Simulation summary

Formula  System  Theory  Remark  Estimated outward kinetic energy of the ejected HfF₄ after a recoil of 19.1 eV [eV]
fluorine-modified reconstructed m-HfO₂(001), with O replaced by 2 F (11.4 per 100 Å²)  recoil ejection of HfF4 from the surface, kick along the outward surface normal applied to HfF₄ as a unit, bridging ligands included, 2 Hf-O, 1 Hf-F and 4 F-Hf surface bonds, Hf 1.22 Å beneath the topmost atom, 1.06 nm² supercell, T = 0 K  r2SCAN molecular dynamics  not checked against measurements; may be off, as the trajectory didn't conserve energy well  0.99